compound & space group & system & theory & remark & result \\
\hline
clean (001) face of HfO2 in the monoclinic phase & - & Cl atom (in Cl4Ta; bonded to Ta; one of 2 alike) of reacted TaCl5 (split into Cl4Ta (on Hf and O) and Cl (on Hf)), coverage 0.95 per nm² & HSE06 ΔSCF on r2SCAN+rVV10 geometries & not checked against measurements; the surface is metastable, as it has a lower form; other products may be lower & E_B(Cl 2p3/2) minus mean E_B of the 5 Cl bonded to Ta in gaseous TaCl5 -2.00 eV \\
reaction CoCl2* + Si* → CoCl* + SiCl* on Co/Si-terminated CoSi(100) precovered with 13.7 Si per nm² & - & 1.17 nm² cell & RPBE//rev-vdW-DF2 & the surface itself rearranges; the layer rearranges into a higher form than its reference, and a lower one may exist; the barrier may be too high, as the path starts above the reactants' lowest state; a lower path, on which other bonds change too, may exist; the path may rise further; the barrier may be too low, as DFT didn't follow the whole path; only an estimate, as no saddle converged & reverse barrier referenced to the products adsorbed separately 2.16 eV \\
hydroxylated monoclinic ZrO2(-111), with 4.5 bridging OH per nm² & - & Cl atom (bonded to Al, and to Zr of the surface; accepting an H bond from O) of intact adsorbed AlMe2Cl, coverage 0.75 per nm² & PBEsol ΔSCF on r2SCAN+rVV10 geometries & its lab check passed, but had no case like this; partly dissociated, with a bond stretched by over 18%; a bond of the surface opens & Cl 2p3/2 binding energy (referenced to the vacuum level of the adsorbate-free surface, calibrated to one measured line) 202.78 eV \\
the gas-phase reaction YMeCl2 → YCl2 + Me & - & - & a collision-limit estimate on r2SCAN-D4//PBE0-D3(BJ) & not checked against measurements & log10 of an upper bound on the high-pressure rate constant in s⁻¹ at 200 °C -12.4; log10 of an upper bound on the high-pressure rate constant in s⁻¹ at 300 °C -7.3; log10 of an upper bound on the high-pressure rate constant in s⁻¹ at 400 °C -3.7 \\
VN & P-6m2 & Au on N's site & RPBE on r2SCAN geometries & not checked against measurements & solution energy of Au relative to bulk Au and N2 10.65 eV \\
hydroxyl-terminated hexagonal La2O3(0001) with a surface OH density of 10.0 nm⁻² & - & reaction OH* + N2H4 → NHNH2* + H2O (surface group's replacement), 1.20 nm² cell & r2SCAN+rVV10 & the saddle may be that of another motion & ZPE(TS) − ZPE(adsorbed state) -0.07 eV; zero-point energy correction to the transition-state energy relative to the separated reactants 0.01 eV \\
AlH3(N(CH3)3) adsorbed on Al-terminated Al3Ti(110) precovered with 3.6 CH3CH(CH3)O per nm² & - & 1.4 nm² cell & RPBE//rev-vdW-DF2 & the same calculation in rev-vdW-DF2 missed its lab check on clean surfaces; the layer rearranges into a higher form than its reference, and a lower one may exist & surface binding energy of the adsorbate, E_b (negative if bound) 1.32 eV; change in adsorption energy relative to the clean surface (positive = weaker binding) 1.95 eV \\
initially bare Si(111)-(2×2) adatom–rest-atom surface after adsorption of 3.9 HF per nm² & - & 1.53 nm² cell & r2SCAN+rVV10 & a rebuilt layer, which a real surface needn't reach & mean QTAIM (Bader) atomic charge of added H bonded to 1 Si -0.65 e; mean H-Si bond length for added hydrogen bonded to 1 Si 1.494 Å \\
bare Ta(110) & - & C atom (in C2H4; bonded to 2 H and C, and to 2 Ta of the surface; one of 2 alike) of the adsorbed product of the step Et* → CH2=CH2* + H* (earlier: Et is adsorbed alone), coverage 0.81 per nm² & PBEsol ΔSCF on r2SCAN+rVV10 geometries & the product may have lower forms & E_B(C 1s) (E_F = 0, calibrated to one experimental line) 284.23 eV \\
W at the coincidence interface of Cu(111) with Ti(0001) & - & substituting on the most open Cu site, one solute atom per 0.66 nm², matched at 4:3 surface cells, rotated by 30°, Ti strained by -0.6% and -0.6% & r2SCAN meta-GGA & not checked against measurements; an idealized interface, with no sites tried inside the Ti & E_seg vs. substitutional solute in bulk Cu (E_seg < 0: segregation favored) -0.85 eV \\
amorphous Ga-Zn-O with Ga:Zn = 1:1 & - & O atom (bonded to 3 Ga; to 3 Ga and 1 Zn without the defect; 3.37 Å from the defect) at interstitial H (charge -1; as a hydroxyl; nearest metals Zn at 2.2 Å, Zn at 2.3 Å, Ga at 2.4 Å, Ga at 2.5 Å and Zn at 2.6 Å) & LAK on r2SCAN geometries & such values missed their lab check; a learned potential made the glass; metals trap two of the electrons; includes a lasting rearrangement of the glass & nuclear quadrupole coupling constant C_Q of ¹⁷O 4.44 MHz \\
adsorbed WF6 on the Si-terminated tetragonal-phase WSi2(112) slab with a preadsorbed CH3 coverage of 4.8 nm⁻² & - & 1.24 nm² cell & optB88-vdW//rev-vdW-DF2 & the same calculation in rev-vdW-DF2 missed its lab check on clean surfaces & surface binding energy of the adsorbate, E_b (negative if bound) -0.65 eV \\
aqueous-phase hydrolysis of the Si-O linkage by water in the SiH2(GeH3)-OH cluster representing SiGe & - & 3 further explicit waters, in pure water, associative path & r2SCAN-D4/SMD//B3LYP-D4 & this method missed its lab check & complexation free energy at 25 °C (reactant complex minus separated reactants) 11.1 kJ/mol; Gibbs free energy of the intermediate (adduct) relative to the separated reactants at 25 °C 77.8 kJ/mol; ΔG(separated reactants → product complex) at 25 °C 10.1 kJ/mol \\
elementary step SiCl3F* → SiCl3* + F* on the Si-terminated ZrSi2(021) surface, axes c < a < b & - & - & RPBE//rev-vdW-DF2 & a lower path, on which other bonds change too, may exist; DFT didn't follow the whole path & transition-state energy referenced to the vapor-phase reactant 1.41 eV \\
I-doped In2O3 (Ia-3, 9.5×10²⁰ cm⁻³, 2.08% of O sites substituted) & - & periodic array of neutral dopants, at the undoped r2SCAN lattice, no spin-orbit coupling & LAK on r2SCAN geometries & not checked against measurements & Fermi-surface band velocity as a fraction of the undoped band's, corrected for folding by the dopant superlattice 0.99; unfolded spectral weight at the Fermi wave vector k_F 94 %; iodine admixture in the band at the Fermi energy 1.5 %; Fermi-surface band character from the original atom on the dopant site, before substitution 0.9 % \\
amorphous phase of In-Ga-Zn-O with 1:4:1 cation stoichiometry & - & Ga atom (bonded to 4 O; 3.13 Å from the defect) at an O vacancy holding one H (charge +1; as H on metal; the missing O was bonded to 2 Ga; nearest metals Ga at 1.8 Å, Ga at 2.4 Å, Zn at 2.7 Å, Ga at 2.9 Å and Zn at 3.0 Å) & r2SCAN meta-GGA & not checked against measurements; a learned potential made the glass; without the cell's charged background, about 0.2 eV higher per unit of positive charge; with the core hole its sign may differ & initial-state Ga 1s binding energy relative to the average for gallium in the defect-free film 0.77 eV; initial-state Ga 1s core-level binding energy shift relative to the same atom in the defect-free structure 0.07 eV \\
aqueous cleavage of the Si-H bond of Si-H on the dimer of a nine-atom cage cut from Si(100) and capped with H (a cluster model of silicon) by NH2O⁻ & - & 3 further explicit waters, etchant at 1 mol/L, associative path & ωB97M-V/SMD//B3LYP-D4 & this method missed its lab check & ΔE_el(separated reactants → reactant complex) -30.6 kJ/mol; electronic energy of transition state 1 (silicon–oxygen bond formation) referenced to the infinitely separated reactants -38.3 kJ/mol; electronic energy ΔE of the addition intermediate referenced to the free reactants -57.9 kJ/mol; ΔE_el(TS2, Si–H cleavage + H transfer) vs. separated reactants 38.0 kJ/mol; electronic energy of the exit-channel complex relative to the separated-reactant asymptote -89.3 kJ/mol \\
the reaction MoOF4* → MoF4* + O* on Mo(110) precovered with 10.7 F per nm² & - & 1.12 nm² cell & optB88-vdW//rev-vdW-DF2 & the same calculation in rev-vdW-DF2 missed its lab check on clean surfaces' barriers; the layer rearranges into a higher form than its reference, and a lower one may exist; an adsorbed state may be short-lived; the layer has a lower arrangement that the search missed; the barrier may be far too high, as the top wasn't joined to the reactant; no saddle, as the path falls straight to the products & activation energy along the proposed path, from the adsorbed reactant 0.43 eV \\
tungsten diselenide (WSe2) & P6_3/mmc & 2H polytype, in shear on (0001) along [2-1-10], other stresses relaxed & rev-vdW-DF2 & not checked against measurements & engineering shear strain at peak shear stress 7.0 % \\
Pbcn GeO2 (110) slab model (α-PbO2 prototype, 4 cation layers, no substrate) & - & indexed on a 4.3 × 5.3 × 4.8 Å cell, with 3 H2O taken up on each face per 33 Å² cell & PBEsol on r2SCAN+rVV10 geometries & the same calculation in r2SCAN+rVV10 missed its lab check & surface formation energy (mean of both faces, relative to the crystal and free H2O at 0 K) -0.79 J/m2; E_ads per H2O on the clean slab (negative if exothermic) -1.415 eV \\
(2×1)-reconstructed Ge(100) surface with each dimer capped by one SH and one H and all SH on the same side of the row & - & band of the skeletal bend at Hf bonded to three N and S (mixed with the skeletal bend at N bonded to two C and Hf; torsion of CH3 bonded to N; one mode per cell) at the reacting site after the step S-H* + Hf(NMe2)4 → S-Hf(NMe2)3* + HNMe2, 1.3 nm² cell & r2SCAN+rVV10 & the product may have lower forms & assigned motion's contribution to the vibrational band 35 % \\
GaSb & F-43m & recoiling Sb atom, bonded to 4 Ga, 144-atom cell at 0 K, kicked about 3° off [111], 68° from pointing at a bonded neighbour, on a line that passes 2.3 Å from the Ga atom 4.5 Å ahead, one trajectory after a recoil of 11.9 eV & HSE06 on r2SCAN geometries & not checked against measurements & stored energy E_stored of the displacement damage after structural relaxation 3.11 eV \\
CHCCHCC* → CCCHCC* + H* on I-precovered Al/Co-terminated CoAl(110) (3.3 I/nm²) & - & 0.91 nm² cell & rev-vdW-DF2 & this method missed its lab check on clean surfaces' barriers; the barrier may be too high, as the path starts above the reactants' lowest state & activation energy from the adsorbed reactant 1.23 eV; reverse barrier referenced to the products adsorbed separately 1.05 eV; transition-state destabilization relative to the clean surface, both energies referenced to the gas (positive = less stable) 1.02 eV \\
isolated-molecule (gas-phase) reaction Mo(N(CH3)2)4 + HCOOH → Mo(N(CH3)2)3(HCOO) + HN(CH3)2 & - & - & ωB97X-D3(BJ) & - & Mo–O internuclear separation for the new bond in the first-listed product 2.11 Å; Mayer bond order (MBO) of the newly formed Mo–O bond in the first product 0.86; Hirshfeld charge of Mo in the first product 0.66 e; interatomic distance R(H-N) of the newly created bond in the second product 1.01 Å; MBO of the newly formed H–N bond in product 2 0.98 \\
N_O defect near the interface between amorphous HfO2 and the amorphous InGaZn4O7 beneath it & - & 0.7 Å into the amorphous HfO2 from interface 2, at a site bonded to 3 Hf, Fermi level at the VBM of amorphous InGaZn4O7, against N2 molecules and O2 molecules & HISS & one site in one model; includes a wider rearrangement of the stack; not converged with the cell's size; not checked against measurements & formation energy (q = +2) -0.01 eV \\
Ti(CH3CH(CH3)O)4 adsorbed on Si-terminated C54-TiSi2(111) precovered with 4.4 I per nm² & - & 1.82 nm² cell & rev-vdW-DF2 & - & q_ads (Bader) -0.07 e; work function change upon adsorption, ΔΦ -0.18 eV; ω_max of the adsorbate (harmonic) 3022 1/cm \\
adsorbate-free CoSi2(111) cut to expose an intact Si-Co-Si sandwich layer & - & F atom (bonded to Mo; 3.7 Å above the adsorbate-free surface's top heavy atom; one of 2 alike) of intact adsorbed MoF6, coverage 0.91 per nm² & RPBE ΔSCF on r2SCAN+rVV10 geometries & its lab check passed, but had no case like this; partly dissociated, with a bond stretched by over 18%; at best metastable, as a reacted form is lower & E_B(F 1s) (E_F = 0, calibrated to one experimental line) 683.60 eV \\
Mg substituting for Ru at the Σ3 (111)[1-10] symmetric tilt grain boundary in CsCl-type RuAl & - & 1.62 solute atoms per nm² & DFT (PBEsol) & not checked against measurements & minimum E_seg with respect to an equivalent bulk RuAl site (negative if bound) -0.18 eV \\
amorphous In-Zn oxide (In:Zn = 5:1) & - & O atom (neighbours In at 2.10 Å (which has 5 O), Zn at 2.10 Å (4 O), In at 2.11 Å (6 O), In at 2.40 Å (6 O); 3.01 Å from the defect) at an O vacancy holding one H (charge +1; as H on metal; the missing O was bonded to 4 In; nearest metals In at 2.0 Å, In at 2.4 Å, In at 2.5 Å, In at 2.7 Å and Zn at 3.1 Å) & r2SCAN meta-GGA & such values missed their lab check; a learned potential made the glass & nuclear quadrupole coupling constant C_Q of ¹⁷O 4.89 MHz; asymmetry parameter of the nuclear quadrupole interaction 0.13 \\
AlCl3(ads) → AlCl2(ads) + Cl(ads) on Me-amd-precovered (2.5 nm⁻²) Al/Sc-terminated Al3Sc(111) & - & 2.03 nm² cell, Me-amd: N,N'-dimethylacetamidinate & rev-vdW-DF2 & the saddle has no imaginary mode on a rigid slab; the layer rearranges into a higher form than its reference, and a lower one may exist & Al-Cl bond length in the transition state (breaking bond) 3.31 Å; net adsorbate charge at the transition state from Bader analysis -1.47 e; zero-point energy contribution to the forward activation barrier -0.02 eV \\
amorphous In-Zn-O with In:Zn = 1:5 & - & Zn atom (neighbours O at 1.93, 1.93 and 2.08 Å; nearest metal Zn at 2.47 Å; 2.16 Å from the defect) with the most spin in its sphere at an O vacancy holding one H (charge 0; as H on metal; the missing O was bonded to 1 In and 3 Zn; nearest metals Zn at 1.7 Å, Zn at 2.0 Å, Zn at 2.2 Å, In at 2.7 Å and Zn at 3.2 Å) & LAK on r2SCAN geometries & not checked against measurements; a learned potential made the glass; the isotropic part lacks core polarization & isotropic ⁶⁷Zn hyperfine coupling constant 331 MHz; ⁶⁷Zn hyperfine tensor eigenvalue closest to zero 317 MHz; ⁶⁷Zn HFC tensor principal value of intermediate magnitude 319 MHz; ⁶⁷Zn hyperfine principal value (largest in magnitude) 357 MHz \\
an extra Y atom in hydrogenated amorphous silicon, with 10% H & - & mean over cells' lowest sites & HSE06 on r2SCAN geometries & not checked against measurements; a learned potential made the glass; charge or spin leaves the guest in some cells; an electronic state is unsure & (+/0) level relative to the valence band maximum 1.05 eV \\